DFT results

ZnGa2O4 (001)–Ta (110) interface; r²SCAN+rVV10; interlayer distance at the interface: 1.24 Å